Simulation summary

r²SCAN predicts that RhAuSn2 (P-3m1) has a formation energy of -0.34 eV atom⁻¹.
r²SCAN gives SnIr$_{6}$La$_{12}$ (Im$\bar{3}$) a formation energy of -0.68 eV atom⁻¹.
r²SCAN predicts that Rh$_{4}$La$_{2}$Ge$_{3}$ (Cmce) has a formation energy of -0.87 eV atom⁻¹.
r²SCAN gives PtPd$_{14}$Se (Amm2) a formation energy of 0.02 eV atom⁻¹.